First-principles data

Compound; Symmetry; Theory; Result
IrYS3; #63; r2SCAN meta-GGA; formation energy per atom -1.41 eV atom⁻¹
RbMgCl3; Pm-3m; HSE06 hybrid DFT; computed minimum vertical gap between the valence and conduction bands 6.22 eV
LaRbSi2Te2O12; #147; r²SCAN+rVV10; "mass per unit volume 4.94 g/cm3; formation energy with respect to competing phases 45 meV per atom; cohesion energy 5.25 eV atom⁻¹"
LiNb12C9O6; C2/m; r2SCAN meta-GGA; net magnetization 0.00 Bohr magnetons per atom
ordered In0.5Al0.5S; #186; evGW0 from r²SCAN; minimum direct band gap (evGW0) 3.18 eV
ordered In0.25Al0.75Sb; #26; r2SCAN meta-GGA; volume per atom 30.8 A^3/atom
VHfSi; #62; DFT (PBEsol); incompressibility 175 GPa
Fe3O2(BO3); Pbam; r²SCAN+U; formation energy per atom -1.91 eV atom⁻¹